Calculated properties

When IrSn$_2$Pb$_2$ (space group Pnc2) is calculated with SCAN+rVV10, the R at 589 nm is 59.74 %, the index of refraction at 193 nm is 0.840 and the optical constant k at λ = 193 nm is 2.255.
When a substitutional Sc impurity at the Zr site in ZrTeSe$_4$ (space group P2/m) (1-in-4 replacement) is calculated with rev-vdW-DF2, the R at 589 nm is 50.65 %, the index of refraction at 589 nm is 4.227, the optical constant k at λ = 589 nm is 2.635, the index of refraction at 193 nm is 1.248 and the optical constant k at λ = 193 nm is 1.585.